Calculated properties

1. Zn2TiTe4 (space group P3), no spin: r2SCAN+rVV10 ρ 5.31 g/cc, crystal binding energy relative to isolated atoms 3.17 eV per atom, DOS at the Fermi level 0.209 per eV per atom